Simulation summary

amorphous HfO2 film surface with an areal OH density of 6.7/nm², diethylzinc adsorbed on a full inhibitor layer of aniline (bound by aniline + OH* → C6H6N* + H2O; 4.2 per nm²), 1.19 nm² cell / r2SCAN+rVV10 (remark: not checked against measurements; one patch of a glass that a learned potential made) / molecular adsorption energy (negative if bound) -0.62 eV
clean (100) surface of TiN, H2O adsorbed on a full inhibitor layer of butanal (bound by butanal → C4H7O* + ½ H2; 5.6 per nm²), 1.78 nm² cell / rev-vdW-DF2//r2SCAN+rVV10 (remark: r2SCAN+rVV10 missed its lab check on layers' densities and losses; includes a rearrangement of the surface) / molecular adsorption energy (negative if bound) -1.00 eV
amorphous Al2O3 film surface with an areal OH density of 7.2/nm², bis(acetylacetonato)dioxomolybdenum adsorbed on a full inhibitor layer of acetic acid (bound by AcOH + OH* → C2H3O2* + H2O; 5.4 per nm²), 1.11 nm² cell / r2SCAN+rVV10 (remark: not checked against measurements; crowded by its periodic images; one patch of a glass that a learned potential made; the reference layer relaxed to a lower form; the slab has a lower form) / molecular adsorption energy (negative if bound) -0.99 eV
product state of O-H* + MoCp2H2 → O-MoH(C5H5)2* + H2 on a-Ta2O5 at 4.7 OH nm⁻², H2 adsorbed, 1.27 nm² cell / HSE06-D3(BJ)//r2SCAN+rVV10 (remark: not checked against measurements; one patch of a glass that a learned potential made; the precursor's own reaction is doubtful; the slab has a lower form) / molecular adsorption energy (negative if bound) -0.11 eV
bare Pt(111), MoO2Cl2 adsorbed on a full inhibitor layer of pyridine (bound by pyridine → C5H4N* + ½ H2; 4.2 per nm²), 1.67 nm² cell / r2SCAN+rVV10 (remark: not checked against measurements; the adsorbed precursor is ionized, so this holds only at about one per cell) / molecular adsorption energy (negative if bound) -0.97 eV
pristine Cu(111), RuO4 adsorbed on a full inhibitor layer of isopropanol (bound by iPrOH → C3H7O* + ½ H2; 3.4 per nm²), 1.48 nm² cell / optB88-vdW//r2SCAN+rVV10 (remark: not checked against measurements; the inhibitors move aside, over an unknown barrier) / molecular adsorption energy (negative if bound) -2.79 eV
Ru(0001), with a quarter layer of O in hcp hollows (2×2), MoCl5 adsorbed on a full inhibitor layer of aniline (bound by aniline → C6H6N* + ½ H2; 4.0 per nm²), less one molecule per cell,, 1.76 nm² cell / optB88-vdW//r2SCAN+rVV10 (remark: not checked against measurements) / molecular adsorption energy (negative if bound) -3.08 eV
Mo native oxide, modeled as a-MoO3 with 4.1 OH/nm², HfCl4 adsorbed on a full inhibitor layer of pyridine (bound by pyridine → C5H4N* + H*; 2.0 per nm²), 1.46 nm² cell / optB88-vdW//r2SCAN+rVV10 (remark: not checked against measurements; its electronic state is in doubt; one patch of a glass that a learned potential made) / molecular adsorption energy (negative if bound) -2.06 eV
Co native oxide surface model: wurtzite CoO(0001), 5.7 OH/nm², all bridging, MoO2Cl2 adsorbed on a full inhibitor layer of 3-hexyne (bound by hexyne + H* → C6H11*; 2.8 per nm²), less one molecule per cell,, 1.40 nm² cell / optB88-vdW//r2SCAN+rVV10 (remark: not checked against measurements; includes a rearrangement of the surface; this method nearly closes the oxide's gap) / molecular adsorption energy (negative if bound) -2.20 eV
OH/H2O-terminated GaN(0001), with OH on 3/4 and H2O on 1/4 of the topmost Ga atoms, MoF6 adsorbed, 1.05 nm² cell / ωB97M-V//r2SCAN+rVV10 (remark: not checked against measurements; includes a surface proton's move; the polar slab has an unscreened field; the slab has a lower form) / molecular adsorption energy (negative if bound) -1.58 eV
distorted cubic TaN(100), bare, MoO2Cl2 adsorbed on a full inhibitor layer of pyridine (bound by pyridine → C5H4N* + ½ H2; 5.2 per nm²), 1.54 nm² cell / r2SCAN+rVV10 (remark: not checked against measurements; the adsorbed precursor is ionized, so this holds only at about one per cell; the ideal slab's distortion is peculiar to this cell; the reference layer relaxed to a lower form) / molecular adsorption energy (negative if bound) -1.23 eV
amorphous SiO2 film surface with an areal OH density of 4.1/nm², MoCl5 adsorbed on a full inhibitor layer of octylphosphonic acid (bound by OctPO3H2 + OH* → PC8H18O3* + H2O; 4.1 per nm²), less one molecule per cell,, 1.45 nm² cell / optB88-vdW//r2SCAN+rVV10 (remark: not checked against measurements; one patch of a glass that a learned potential made; the reference layer relaxed to a lower form; the slab has a lower form) / molecular adsorption energy (negative if bound) -0.92 eV